Crystal	Space group	System	Functional	Remark	Result
o-hafnium oxide	Pca21	Si_Hf-Si_Hf associate, charge -1, spin 1/2, about C1 symmetry, nucleus: O with 2 Si at 1.69 to 1.81 Å and 1 Hf at 2.53 Å, 1.69 Å from the atom with the most spin	DD-PBE0 on HSE06 geometries	this charge is never the stable one; the electron may be partly the host's own; the sign means little, as η is near 1	oxygen-17 quadrupole coupling constant (QCC) -5.03 MHz
H/GaN(000-1)	-	neutral Sc atom on Ga's site, θ_H = 0.75 ML, cell area 1.05 nm²	ωB97M-V//r2SCAN+rVV10	r2SCAN+rVV10 missed its lab check	total-energy difference E_2nd layer − E_6th layer -0.01 eV; segregation energy from layer 6 to layer 4, negative if favorable -0.12 eV